Calculations on the (101̄0) AuCu₅ surface in P6̄2m (film 11.7 angstroms in thickness) with EAM (force field) yield a γ_surf of 1.56 J m-2.

Calculations on the (100) Ge₃La₃Pd surface in Imm2 (film 10.6 angstroms in thickness) with DFT-r2SCAN yield a γ_surf of 0.97 J m-2.

With HSE12s, we obtain for the (010) surface of TiSi in Cmcm (18.6 Å film) (remark: doubtful: it includes the strain energy of another functional's geometry) a γ_surf of 2.13 J m-2.

With DFT (LDA), we obtain for the (110) surface of Hg2SSe in I-42d (8.5 Å film) (remark: doubtful: it includes the strain energy of another functional's geometry) a γ_surf of 0.32 J m-2.

With MACE-MPA-0 (machine-learned potential), we obtain for the (010) CuGeHf₂ surface in P2₁/m (film 5.6 angstroms in thickness) a γ_surf of 1.74 J m-2.

With HSE12+SOC, we obtain for the (010) HIOSr surface in Pnma (film 10.5 angstroms in thickness) (remark: doubtful: it includes the strain energy of another functional's geometry) a γ_surf of 0.43 J m-2.

With MACE-MPA-0 (machine-learned potential), we obtain for the (110) HfN₂V₂W surface in P4mm (film 6.5 angstroms in thickness) a γ_surf of 1.79 J m-2.

With DFT-PBEsol, we obtain for the (010) CaCuLaNi surface in Amm2 (film 7.9 angstroms in thickness) a γ_surf of 1.01 J m-2.

Calculations on the (010) B₄Fe surface in Pnnm (film 7.9 angstroms in thickness) with MACE-MPA-0 (machine-learned potential) yield a γ_surf of 3.09 J m-2.

Calculations on the (112̄0) C₃Si₂Ta surface in P3m1 (film 5.6 angstroms in thickness) with DFT-r2SCAN yield a γ_surf of 0.53 J m-2.

Calculations on the (100) AgBa₂Sr surface in Pnma (film 4.2 angstroms in thickness) with MACE-MPA-0 (machine-learned potential) yield a γ_surf of 0.32 J m-2.

Calculations on the (101̄0) Rh₂SrZn surface in R3̄m (film 7.6 angstroms in thickness) with DFT-PBEsol yield a γ_surf of 1.49 J m-2.

With vdW-DF-C09, we obtain for the (001) Hf₂Sn surface in I4/mmm (film 9.6 angstroms in thickness) (remark: doubtful: it includes the strain energy of another functional's geometry) a γ_surf of 2.99 J m-2.

With DFT-r2SCAN, we obtain for the (100) surface of PtZn3 in I4/mmm (9.3 Å film) a γ_surf of 1.48 J m-2.

With DFT-r2SCAN, we obtain for the (110) PV surface in I4₁md (film 13.3 angstroms in thickness) a γ_surf of 2.22 J m-2.

Calculations on the (100) As₂Ba₂Mn₃O₂ surface in I4/mmm (film 5.9 angstroms in thickness) with DFT-PBEsol (remark: not the ground state) yield a γ_surf of 1.05 J m-2.

With r²SCAN+D3(BJ)-ATM, we obtain for the (010) Pd₅Rh surface in Cmmm (film 11.6 angstroms in thickness) a γ_surf of 1.97 J m-2.

With DFT-r2SCAN, we obtain for the (100) K₂O₄PTl surface in Imm2 (film 11.3 angstroms in thickness) a γ_surf of 0.40 J m-2.

Calculations on the (11-20) surface of Ag4Al3 in R-3m (7.2 Å film) with DFT-r2SCAN yield a γ_surf of 1.03 J m-2.

With DFT-r2SCAN, we obtain for the (10-10) surface of LuIrAl in P-62m (6.0 Å film) a γ_surf of 1.70 J m-2.

With r²SCAN+SOC, we obtain for the (001) Pt₄Ru₅ surface in I4/mmm (film 7.6 angstroms in thickness) (remark: doubtful: it includes the strain energy of another functional's geometry) a γ_surf of 2.75 J m-2.

Calculations on the (100) Mo₂Sb₃ surface in C2/m (film 5.9 angstroms in thickness) with MACE-MPA-0 (machine-learned potential) yield a γ_surf of 0.52 J m-2.

With DFT-HSE06, we obtain for the (112̄0) NiP₂Zr₂ surface in P6₃/mmc (film 3.7 angstroms in thickness) (remark: doubtful: it includes the strain energy of another functional's geometry) a γ_surf of 1.89 J m-2.

With r²SCAN+rVV10, we obtain for the (112̄0) Cd₂HgO₃ surface in R3̄m (film 3.4 angstroms in thickness) a γ_surf of 0.78 J m-2.